## protonolysis reaction Sc(OH)Br2(g) + H2O(g) → Sc(OH)2Br(g) + HBr(g)
collision-limit rate theory on ωB97M-V//ωB97X-D3(BJ) results
remark: this method missed its lab check on rates; no saddle was found, and the real rate may be far lower; the pair may be trapped as a complex
log₁₀ of an upper limit to the reaction efficiency per collision at 100 °C in the high-pressure limit: -4.7
log₁₀ of an upper limit to the reaction efficiency per collision at 200 °C in the high-pressure limit: -3.7
log₁₀ of an upper limit to the reaction efficiency per collision at 300 °C in the high-pressure limit: -3.0
log₁₀ of an upper limit to the reaction efficiency per collision at 400 °C in the high-pressure limit: -2.5

## gas-phase ligand-exchange reaction HfHF3 + AlH3 → HfH2F2 + AlH2F
collision-limit rate theory on ωB97M-V//ωB97X-D3(BJ) results
remark: not checked against measurements; no saddle was found, and the real rate may be far lower; the pair may be trapped as a complex
log₁₀ of an upper limit to the reaction efficiency per collision at 100 °C in the high-pressure limit: -5.1
log₁₀ of an upper limit to the reaction efficiency per collision at 200 °C in the high-pressure limit: -3.8
log₁₀ of an upper limit to the reaction efficiency per collision at 300 °C in the high-pressure limit: -3.1
log₁₀ of an upper limit to the reaction efficiency per collision at 400 °C in the high-pressure limit: -2.5

## gas-phase ligand-exchange reaction TaH3Br2 + AlH3 → TaH4Br + AlH2Br
collision-limit rate theory on ωB97M-V//ωB97X-D3(BJ) results
remark: not checked against measurements; no saddle was found, and the real rate may be far lower; the pair may be trapped as a complex
log₁₀ of an upper limit to the reaction efficiency per collision at 100 °C in the high-pressure limit: -4.5
log₁₀ of an upper limit to the reaction efficiency per collision at 200 °C in the high-pressure limit: -3.3
log₁₀ of an upper limit to the reaction efficiency per collision at 300 °C in the high-pressure limit: -2.6
log₁₀ of an upper limit to the reaction efficiency per collision at 400 °C in the high-pressure limit: -2.0

## gas-phase ligand-exchange reaction Sc(CH3)Br2 + Al(CH3)3 → Sc(CH3)2Br + Al(CH3)2Br
collision-limit rate theory on ωB97M-V//ωB97X-D3(BJ) results
remark: not checked against measurements; no saddle was found, and the real rate may be far lower; the pair may be trapped as a complex
log₁₀ of an upper limit to the reaction efficiency per collision at 100 °C in the high-pressure limit: -6.8
log₁₀ of an upper limit to the reaction efficiency per collision at 200 °C in the high-pressure limit: -5.2
log₁₀ of an upper limit to the reaction efficiency per collision at 300 °C in the high-pressure limit: -4.1
log₁₀ of an upper limit to the reaction efficiency per collision at 400 °C in the high-pressure limit: -3.3

## gas-phase ligand-exchange reaction CuI + SiH(CH3)3 → CuH + SiI(CH3)3
collision-limit rate theory on ωB97M-V//ωB97X-D3(BJ) results
remark: not checked against measurements; no saddle was found, and the real rate may be far lower
log₁₀ of an upper limit to the reaction efficiency per collision at 100 °C in the high-pressure limit: -9.3
log₁₀ of an upper limit to the reaction efficiency per collision at 200 °C in the high-pressure limit: -7.5
log₁₀ of an upper limit to the reaction efficiency per collision at 300 °C in the high-pressure limit: -6.2
log₁₀ of an upper limit to the reaction efficiency per collision at 400 °C in the high-pressure limit: -5.3

## the gas-phase ligand exchange SiH(N(CH3)2)3 + AlCl3 → SiHCl(N(CH3)2)2 + Al(N(CH3)2)Cl2
collision-limit rate theory on ωB97M-V//ωB97X-D3(BJ) results
remark: not checked against measurements; no saddle was found, and the real rate may be far lower; the pair may be trapped as a complex; a second search found a slower path, over a saddle
log₁₀ of an upper limit to the reaction efficiency per collision at 100 °C in the high-pressure limit: -0.6
log₁₀ of an upper limit to the reaction efficiency per collision at 200 °C in the high-pressure limit: -0.4
log₁₀ of an upper limit to the reaction efficiency per collision at 300 °C in the high-pressure limit: -0.3
log₁₀ of an upper limit to the reaction efficiency per collision at 400 °C in the high-pressure limit: -0.2

## the gas-phase ligand exchange ScCp2Cl + Si2H6 → ScHCp2 + SiH3SiH2Cl
collision-limit rate theory on ωB97M-V//ωB97X-D3(BJ) results
remark: not checked against measurements; no saddle was found, and the real rate may be far lower
log₁₀ of an upper limit to the reaction efficiency per collision at 100 °C in the high-pressure limit: -17.2
log₁₀ of an upper limit to the reaction efficiency per collision at 200 °C in the high-pressure limit: -13.4
log₁₀ of an upper limit to the reaction efficiency per collision at 300 °C in the high-pressure limit: -11.0
log₁₀ of an upper limit to the reaction efficiency per collision at 400 °C in the high-pressure limit: -9.2

## gas-phase ligand-exchange reaction Hf(CH3O)4 + Zn(C2H5)2 → Hf(C2H5)(CH3O)3 + Zn(C2H5)(CH3O)
collision-limit rate theory on ωB97M-V//ωB97X-D3(BJ) results
remark: not checked against measurements; no saddle was found, and the real rate may be far lower
log₁₀ of an upper limit to the reaction efficiency per collision at 100 °C in the high-pressure limit: -13.6
log₁₀ of an upper limit to the reaction efficiency per collision at 200 °C in the high-pressure limit: -10.4
log₁₀ of an upper limit to the reaction efficiency per collision at 300 °C in the high-pressure limit: -8.3
log₁₀ of an upper limit to the reaction efficiency per collision at 400 °C in the high-pressure limit: -6.8

## protonolysis reaction Sn(CH3O)Cl(g) + CH3OH(g) → Sn(CH3O)2(g) + HCl(g)
collision-limit rate theory on ωB97M-V//ωB97X-D3(BJ) results
remark: this method missed its lab check on rates; no saddle was found, and the real rate may be far lower
log₁₀ of an upper limit to the reaction efficiency per collision at 100 °C in the high-pressure limit: -10.3
log₁₀ of an upper limit to the reaction efficiency per collision at 200 °C in the high-pressure limit: -8.3
log₁₀ of an upper limit to the reaction efficiency per collision at 300 °C in the high-pressure limit: -7.1
log₁₀ of an upper limit to the reaction efficiency per collision at 400 °C in the high-pressure limit: -6.2